Calculated properties

Zn3N2 in Ia-3, #206 | r2SCANh | net magnetic moment μ 0.00 μ_B/atom
LiHgAsO4 in I-4 | DFT (r2SCAN) (remark: the crystal is unstable) | energy required to liberate one O2 molecule 0.39 eV per molecule
Sr(NO3)2 in Pa-3, #205 | DFT (r2SCAN) | volumetric mass density 3.00 g/cm3 | decomposition energy ΔEd (compound minus competing phases) -354 meV/atom | cohesive energy per atom 4.33 eV atom⁻¹; vs experiment: density = 2.986 g/cm³ (cubic, directly measured density)
orthorhombic BiSbSe3 | r2SCAN+rVV10 | volumetric mass density 6.67 g/cm3 | decomposition energy ΔEd (compound minus competing phases) 10 meV/atom | cohesive energy per atom 3.04 eV atom⁻¹
CsSbTeO6 in Imma | r2SCAN+rVV10 | atomic volume 14.8 Å3/atom
Ca2Rh2Al in Immm, #71 | DFT (r2SCAN) | atomic volume 20.4 Å3/atom
Ba4Bi3(332) surface in I-43d, #220 | DFT (r2SCAN) | surface energy γ 0.45 J/m^2
Sc3SbTe3 in I4_132, #214, point defect Si(i) | r2SCAN+rVV10 (remark: with one Sc atom pushed out of its site, with the framework broken) | Si binding energy (one added atom) -1.82 eV
InSe in I4/mmm, #139 | DFT (r2SCAN) | net magnetic moment μ 0.00 μ_B/atom
epsilon-VO(PO4) in Cc, #9 | hybrid DFT (HSE06) | calculated minimum direct band gap 3.33 eV
Ag3AsS4 in P-43m, #215 | DFT (r2SCAN) | bulk modulus B 56 GPa
LiV4O10 in P-1, #2 | r2SCAN+U (remark: the magnetic order is undecided) | net magnetic moment μ 0.07 μ_B/atom
InIr2O6 in P2_1/m, #11, point defect Al(i) | DFT (r2SCAN) (remark: may include the filling of a band) | Al binding energy (one added atom) 5.01 eV | insertion voltage for a single Al atom 1.67 V
Zn3BeTe4 in P-43m, #215 | hybrid DFT (HSE06) | calculated minimum direct band gap 2.79 eV | calculated band gap including spin-orbit coupling 2.46 eV
Ga2Al3O8 in C2/m, #12 | DFT (PBEsol) | bulk modulus B 181 GPa
La2InO2 in I4/mmm, (001) surface | DFT (r2SCAN) | molecular CH4 adsorption energy (DFT, r2SCAN) -0.24 eV
TlSmF4 in Pnma, #62 | DFT (r2SCAN) | E_form -3.62 eV atom⁻¹
HfSi2O6 in C2/c, #15 | DD-r2SCANH with spin-orbit coupling | calculated band gap 9.51 eV
LaFeRhSi2 in P4/nmm, #129 | DFT (r2SCAN) | largest site-resolved magnetic moment 2.44 Bohr magnetons | net magnetization 0.00 T | magnitude of the spin polarisation P at the Fermi energy 0.00 % | E(lowest non-FM order) − E(FM) -64 meV per magnetic atom
Y2ZrPd3Al3 in Amm2, #38 | r2SCAN+rVV10 | E_form -0.84 eV atom⁻¹
ZnCN2(110) surface in I-42d, #122 | r2SCAN+rVV10 | ionisation energy 6.28 eV
YZr4N4(201) surface in C2/m, #12 | DFT (r2SCAN) | surface energy γ 1.56 J/m^2
Hf3GeN(130) surface in Cmcm, #63 | DFT (r2SCAN) | molecular NH3 adsorption energy (DFT, r2SCAN) -1.21 eV
KSr23Ni24O72 in Cm, #8, nonmagnetic calculation | r2SCAN+U | volumetric mass density 5.29 g/cm3 | electronic density of states at the Fermi level N(EF) 0.16 per eV per atom